Calculated properties

compound; space group; theory; result
Cd3ZnS2Se2; Pmm2; PBE0; calculated VBM–CBM gap 2.55 eV
Mg2ZnO3; P2_1/m; vdW-DF; V/N 10.2 Å3/atom